TiTaCN in P4/mmm; PET-MAD-S 1.6 (machine-learned potential) (remark: without LO-TO splitting); top zone-centre optical mode 571 cm^-1
ScAlN2 in P-6m2; DFT (LDA) (remark: without LO-TO splitting); top zone-centre optical mode 687 cm^-1
intermetallic LiPd in P-6m2, biaxial ε∥ = +1.5%, (10-10) plane; PET-OMAD-S (machine-learned potential) (remark: without LO-TO splitting); top zone-centre optical mode 392 cm^-1
ordered Hf0.5Ti0.5VO4 in Cm; PET-OMat-S (machine-learned potential) (remark: without LO-TO splitting); top zone-centre optical mode 798 cm^-1